Task: estimate the PBEsol+D3 result for BaAlInSe2Te2 in Ama2 (remark: doubtful: it includes the strain energy of another functional's geometry).
Answer: enthalpy of mixing ΔH_mix from the Cccm end members BaAl2Se2Te2 and BaIn2Se2Te2 3.656 meV atom⁻¹